4H-SiC in P6$_{3}$mc, [1$\bar{1}$00]–[11$\bar{2}$0] shear strain: +4.5% by r2SCAN meta-GGA -> orientationally averaged effective hole mass (harmonic average) 0.645 m0, strain energy per atom 13.66 meV atom⁻¹, shear stress 9.418 GPa [observed: unstrained SiC (4H, P63mc): hole mass = 1 m_e (300 K)]
monoclinic BaYLiTe$_{3}$ in P2$_{1}$/m, constrained to the BaYLiSe$_{3}$ lattice by AM05 -> orientationally averaged effective hole mass (harmonic average) 0.459 m0
Hg3HfSe2Br6 in P21/c, +2.25% shear strain between [100] and [010] by r2SCAN meta-GGA -> orientationally averaged effective hole mass (harmonic average) 1.686 m0, strain energy per atom 0.627 meV atom⁻¹, shear stress 0.286 GPa
tetragonal CuZnHgBSe$_{4}$ in I$\bar{4}$, +1% axial strain in the [100] direction by r2SCAN meta-GGA -> orientationally averaged effective hole mass (harmonic average) 0.291 m0, strain energy per atom 0.380 meV atom⁻¹, uniaxial stress (tension positive) 0.607 GPa